Calculated properties

[GGA-PBEsol] Ga5AlP4As2 (P3m1, No. 156), Va(Ga)^× (site 2 of 5), 36-atom simulation cell (remark: doubtful): net spin magnetisation per cell = 0.123 μB, highest spin moment of any atom = 0.027 μB
[HSE] CdZn5S3Se3 (P3m1, No. 156), Ga(Zn) (site 3 of 5), 5% Ga-doped (remark: doubtful): net spin magnetisation per cell = 0.499 μB, highest spin moment of any atom = 0.166 μB
[GGA-PBE] β-SiC, B(C), 1/27 substitution (remark: doubtful: the moment doesn't fit the electron count, so bands are partly filled on this k-mesh): net spin magnetisation per cell = 0.715 μB, highest spin moment of any atom = 0.045 μB
[GGA-PBEsol] PbFCl (Pmmn, No. 59), O(F), -2% (100) epitaxial strain, dopant fraction 1/8: net spin magnetisation per cell = 1 μB, highest spin moment of any atom = 0.340 μB
[HSE] Zr3TiS5Se3 (P3m1), Cl substituting for S (site 5 of 5), 6.67% Cl (remark: doubtful): net spin magnetisation per cell = 1 μB, highest spin moment of any atom = 0.326 μB
[HSE] AlBP2 (P3m1, No. 156), Si(B) (site 3 of 3), 1/9 substitution (remark: doubtful): net spin magnetisation per cell = 0.500 μB, highest spin moment of any atom = 0.056 μB
[PBE+U] GaAs (P3m1), Fe substituting for Ga, 1 in 18 (remark: doubtful: the moment doesn't fit the electron count, so bands are partly filled on this k-mesh): net spin magnetisation per cell = 4.403 μB, highest spin moment of any atom = 3.595 μB
[GGA-PBEsol] Hf2N2O (C2/m, No. 12), Va(Hf)^× (next to 4 N and 3 O), 30-atom simulation cell: net spin magnetisation per cell = 2 μB, highest spin moment of any atom = 0.270 μB
[WC] Hf2IrAgSn2 (R3m), Nb substituting for Hf (4-fold site), 1 in 8 (remark: doubtful: the moment doesn't fit the electron count, so bands are partly filled on this k-mesh): net spin magnetisation per cell = 0.521 μB, highest spin moment of any atom = 0.377 μB
[GGA-PBEsol] Al5As4Sb (Cm, No. 8), S(As) (site 1 of 4), 1/12 substitution (remark: doubtful): net spin magnetisation per cell = 0.001 μB, highest spin moment of any atom = 0.000 μB
[AM05] BaPbTi2O6 (I4mm, No. 107), N(O) (next to 1 Ti), 1/18 substitution (remark: doubtful): net spin magnetisation per cell = 0.984 μB, highest spin moment of any atom = 0.529 μB
[PBE+D3(BJ)] Si3Ge3N8 (Pm, No. 6), Va(Si)^× (site 3 of 3), 28-atom simulation cell: net spin magnetisation per cell = 3.999 μB, highest spin moment of any atom = 0.320 μB
[RPBE] SnGeTiSiO8 (Imm2, No. 44), N(O) (next to 1 Ge, 1 Si and 1 Ti), 1/24 substitution: net spin magnetisation per cell = 1 μB, highest spin moment of any atom = 0.839 μB
[vdW-DF-cx] defect chalcopyrite ZnGa2Te4 (I-4, No. 82), Va(Ga)^× (site 2 of 2), 35-atom simulation cell: net spin magnetisation per cell = 1 μB, highest spin moment of any atom = 0.395 μB
[r²SCAN] HfZrGe2O8 (C2, No. 5), In(Ge) (site 2 of 2), 1/4 substitution: net spin magnetisation per cell = 0.999 μB, highest spin moment of any atom = 0.111 μB
[GGA-PBE] Al3GaO6 (R3), Zr substituting for Ga, 1 in 4 (remark: doubtful: the moment doesn't fit the electron count, so bands are partly filled on this k-mesh): net spin magnetisation per cell = 0.639 μB, highest spin moment of any atom = 0.428 μB